Calculated properties

δ-ZnCl2(110)/orthorhombic ZnSiN2(100) by r2SCAN+rVV10 -> interfacial work of separation 1.08 J/m^2, minimum atom–atom distance between film and substrate 1.91 angstrom, interface dipole 0.673 eV
hexagonal GaS(0001)/orthorhombic SiSe2(010) by r2SCAN+rVV10 -> interfacial work of separation 0.172 J/m^2, minimum atom–atom distance between film and substrate 3.66 angstrom, interface dipole 0.0645 eV
rock-salt LiF(100)/cubic MgAl2O4(110), lattice match 2 by r2SCAN+rVV10 -> interfacial work of separation 0.654 J/m^2, minimum atom–atom distance between film and substrate 1.86 angstrom, interface dipole -1.16 eV
Pm-3m HoRh(100) on P21/c ZrO2(11-1) by r2SCAN+rVV10 (remark: this method failed a lab check: work of separation) -> interfacial work of separation 1.98 J/m^2